[RPBE//r2SCAN+rVV10] clean Si(111)-(2×2) adatom reconstruction, neutral Bi atom on Si's site, 1.54 nm² cell (remark: r2SCAN+rVV10 missed its lab check; the reference's carrier lies at the surface, so it depends on that one's depth): ΔE_seg(6→adatom), negative = favourable = -2.32 eV, energy of segregation from the sixth to the first (top) atomic layer at a site carrying an adatom, negative when favourable = -1.46 eV, energy change on moving the atom from the sixth atomic layer to a threefold top-layer site, negative if favourable = -1.98 eV, segregation energy, 6th atomic layer → 2nd atomic layer (negative = favourable) = -0.83 eV, total-energy difference E_3rd layer − E_6th layer = -0.50 eV
[HSE06 on r2SCAN geometries] AlN(101̄0) fully terminated with OH on the top Al atoms and H on the top N atoms, one per atom, recoil ejection of N from the surface, kick along the outward normal to the N atom, which has 4 N-Al bonds to the surface and lies 3.08 Å below the highest atom, 0.93 nm² cell at 0 K (remark: not checked against measurements): vertical dissociation energy for removing a neutral nitrogen atom at fixed geometry = 11.57 eV
[HSEsol] MgO (Fm-3m), Al on Mg's site next to Li on Mg's site, in its lowest form at each charge (remark: the supercell may bias an open shell's anisotropy; not checked against measurements): lowest diagonal component of the elastic dipole tensor in its principal axes, for charge state +1 and a Fermi level at the valence band edge (positive if it swells the crystal) = -4.7 eV, elastic dipole P_mid (intermediate eigenvalue, positive for outward expansion of the crystal), charge +1, EF = VBM = -4.5 eV, maximum principal elastic dipole, charge +1, EF − E_VBM = 0 (positive for expansion) = -2.3 eV
[binary-encounter-Bethe (BEB) theory on G0W0 levels//ωB97X-D3(BJ)] gaseous HNsBu2, name: di-sec-butylamine (remark: not checked against measurements): energy of the electron-impact ionisation cross-section maximum = 73 eV